Calculations on V4CN (P-3m1) with AM05 yield an average volume per atom of 10.4 Å3/atom.

Calculations on ilmenite-type ZnGeO3 ((0001) biaxial strain, ε∥ = +2.4%, ε⊥ = 0) with DSH yield a computed band gap Eg of 5.08 eV.

With HSE06+D3(BJ), we obtain for LiHgBr3 (C2/m, no. 12) (remark: without LO-TO splitting) a top zone-centre optical mode of 293 cm^-1.

Calculations on K2S2O5 (P21/m, no. 11) ((001) biaxial strain, ε = -1.5%) with HSE yield a computed minimum direct band gap of 4.970 eV, a strain energy per atom of 1.182 meV atom⁻¹ and an average of the two in-plane principal stresses (tension taken as positive) of -0.656 GPa.

Calculations on Ba2Ga3Si (P-6m2, no. 187) with GGA-PBEsol yield an elastic stiffness constant C33 of 77.83 GPa, an elastic stiffness constant C44 of 33.35 GPa, a free-carrier plasma energy averaged over all directions of 3.220 eV, a ħω_p,ab of 3.848 eV, a bulk resistivity × MFP, directional mean of 22.17 10⁻¹⁶ Ω m² and an in-plane ρλ product of 15.65 10⁻¹⁶ Ω m².

Calculations on KRbPdO2 (C2/m, no. 12) with r²SCAN yield a ΔEf of -1.15 eV atom⁻¹.

With PBEsol+D3, we obtain for MgCu2SnSe4 (I-4, no. 82) (applied [110]–[001] shear of +4.5%) a strain energy per atom of 4.281 meV atom⁻¹ and a τ of 1.337 GPa.

With BEEF-vdW, we obtain for AgZn2InO4 (I-42m, no. 121) an average volume per atom of 14.7 Å3/atom.